Within r2SCAN, S substituting for B (4-fold site) in CrB4 [Pnnm] (12.5% S) is found to have an a-axis lattice constant of 5.098 Å, a unit-cell parameter b of 6.004 Å, a lattice parameter c of 2.984 Å, an average distance from the dopant site to its 4 nearest neighbors of 2.030 Å and a relative variation of the volume per atom of 23.72 %.
rock-salt SnTe(001) surface (thickness t = 9.4 Å) was studied in LDA, where its calculated minimum direct band gap equals 0.171 eV. In experiments on bulk SnTe (Fm-3m), the band gap is 0.3 eV (0 K).